| crystal | symmetry | functional | result |
|---|---|---|---|
| Ca2Zn3InAl4 | P-4m2 | r²SCAN | elastic stiffness C11 114 GPa; elastic stiffness C12 28.3 GPa; elastic stiffness C13 42.3 GPa; elastic stiffness C33 117 GPa; elastic stiffness C44 46.1 GPa; elastic stiffness C66 40.1 GPa |
| Cs2Se5 | P212121 | r²SCAN+rVV10 | compression modulus 14 GPa |
| hexagonal AlMgY | P6̄2m, No. 189 | r²SCAN | formation energy from the elements -0.36 eV per atom |
| monoclinic Ba₄PSn | C2/c, No. 15 | HSE | calculated band gap E_g 0.00 eV |
| monoclinic FeMg₅O₆ | C2/m, No. 12 | r²SCAN+U | normalized volume derivative of the magnetic moment, (V/M)(dM/dV) 0.00; bulk modulus 169 GPa |
| monoclinic AsBi₂NSr₆ | P2₁/c, No. 14 | r²SCAN+rVV10 | elastic stiffness C11 60.2 GPa; elastic stiffness C12 31.1 GPa; elastic stiffness C13 26.4 GPa; elastic stiffness C22 57.8 GPa; elastic stiffness C23 21.8 GPa; elastic stiffness C33 76.5 GPa |
| hexagonal Ge₂PtZr₆ | P6̄2m, No. 189 | r²SCAN | reflectivity at 450 nm 51 %; reflectivity at 550 nm 55 %; reflectivity at 633 nm 58 %; reflectivity at 650 nm 58 % |
| tetragonal MgNiSi | I4/mmm, No. 139 | r²SCAN | reflectivity at 450 nm 42 %; reflectivity at 550 nm 44 %; reflectivity at 633 nm 50 %; reflectivity at 650 nm 53 % |
| monoclinic Ac₂InO₆Tl | P2₁/c, No. 14 | r²SCAN | average Bader volume of Tl 15.1 Å³; average Bader volume of In 11.4 Å³; average Bader volume of Ac 21.4 Å³; average Bader volume of O 14.0 Å³ |
| rhombohedral Ac₃PuRb₄S₈ | R3̄m, No. 166 | r²SCAN+rVV10 | energy above hull (E_hull) 10 meV atom⁻¹; crystal binding energy relative to isolated atoms 4.81 eV per atom; D_calc 5.02 g/cm^3; formation energy per atom including spin-orbit coupling -2.109 eV per atom |
| tetragonal Au₂SbSc | P4/mmm, No. 123 | r²SCAN | elastic shear modulus 24.0 GPa; Young's modulus 66.8 GPa; negative ratio of transverse to axial strain 0.39; D_calc 11.7 g/cm^3; bulk modulus 103 GPa; A_U 0.47 |
| Cs2BaCl4 | Pbam | r²SCAN+rVV10 | Cs-site V_zz 4.61 ×10²¹ V/m²; electric field gradient asymmetry η at the cesium nucleus 0.94; Cs NQCC (absolute value) 0.382 MHz; position of the highest-frequency peak in the cesium NQR spectrum 0.074 MHz; Ba-site V_zz 8.65 ×10²¹ V/m²; electric field gradient asymmetry η at the barium nucleus 0.26 |
| hexagonal Bi₃CuLa₅ | P6₃/mcm, No. 193 | r²SCAN+rVV10 | Bi 6s electron count per atom (filled states) 1.6; Bi 6s-band center vs. E_F (occupied states) -10.83 eV; Bi 6p electron count per atom (filled states) 3.6; Bi 6p-band center vs. E_F (occupied states) -2.40 eV |
| orthorhombic Cs₂P₃ | Fddd, No. 70 | r²SCAN+rVV10 | Cs 5p electron count per atom (filled states) 6.0; DOS-weighted average of E − E_VBM over occupied Cs 5p states -9.23 eV; P 3p electron count per atom (filled states) 3.8; DOS-weighted average of E − E_VBM over occupied P 3p states -3.14 eV |
| LiCuCO3 | Ibca | r²SCAN | closest C–O contact distance 1.28 Å; closest Cu–O contact distance 1.84 Å; closest Li–O contact distance 2.00 Å |
| tetragonal CoNb₂O₆ | P4₂/mnm, No. 136 | r²SCAN+U shifted to the HSE06 gap | refractive index for 589 nm light polarised normal to the c axis 2.49; refractive index along the c axis at 589 nm 2.55 |
| La3PtIn3Ge2 | P-62m | r²SCAN | Ge 4p electron count per atom (filled states) 2.8; Ge 4p-band center vs. E_F (occupied states) -2.42 eV |
| trigonal MnRuV | P3m1, No. 156 | r²SCAN | average volume per atom 13.4 Å^3/atom |
| IrBiSb | P21/c | r²SCAN | closest Ir–Sb contact distance 2.61 Å; closest Ir–Bi contact distance 2.79 Å |
| rhombohedral CoF₆Sr | R3̄, No. 148 | r²SCAN+U | in-plane (ab) electron effective mass 10 mₑ; electron m* (∥ c) 11 mₑ |
| tetragonal ClCsO₂₄Se₈V₄ | I4, No. 79 | r²SCAN+U | mean local plus induced spin moment per V atom 1 μB |
| orthorhombic AgO₁₃P₄Ta | P2₁2₁2₁, No. 19 | r²SCAN | hole effective mass along the a axis 14 mₑ |
| rhombohedral CRhV₂ | R3m, No. 160 | r²SCAN | formation energy from the elements -0.53 eV per atom |
| tetragonal LaRh₄Zn₈ | I4/mmm, No. 139 | r²SCAN | calculated band gap E_g 0.00 eV |
| rhombohedral HfNZr₂ | R3̄m, No. 166 | r²SCAN | N(E_F) including spin-orbit coupling 0.92 per eV per atom; E_coh with spin-orbit coupling 6.46 eV per atom |
| C10H12N2O11S2U | P-1 | r²SCAN+rVV10 | m*_DOS (electrons) 37 mₑ; effective conduction band density of states (300 K) 5.8e+21 cm⁻³; energy difference between the first and second conduction bands 0.00 eV; valence band DOS mass 23 mₑ; valence-band effective DOS at room temperature 2.7e+21 cm⁻³; energy spacing of the two uppermost valence bands 0.00 eV |
| C5H4O2N2 | P21/m | r²SCAN+rVV10 | elastic stiffness C44 3.4 GPa; elastic stiffness C55 33.3 GPa; elastic stiffness C66 2.0 GPa; elastic stiffness C15 -0.4 GPa; elastic stiffness C25 1.8 GPa; elastic stiffness C35 -30.3 GPa |
| monoclinic F₃HHg | P2₁/c, No. 14 | r²SCAN | hole mass 3° off the c-axis 2.3 mₑ; hole effective mass along [010] 7.1 mₑ; m_h* (3° from a*) 30 mₑ |
| rhombohedral Bi₂S₂Te | R3̄m, No. 166 | r²SCAN+rVV10 | formation energy from the elements -0.31 eV per atom |
| K2NaPuF6 | P21/c | r²SCAN | magnetization M 0.50 μ_B/atom |
| tetragonal AlGe₃Ni₄Y₂ | P4̄m2, No. 115 | r²SCAN | formation energy from the elements -0.73 eV per atom |
| C6H8CdN10O2 | Fdd2 | r²SCAN+rVV10 shifted to the HSE06 gap | refractive index n (λ → ∞) 1.68; high-frequency dielectric constant 2.84; refractive index at 589 nm 1.71; long-wavelength Δn 0.245; birefringence at 589 nm 0.267; constringence 37 |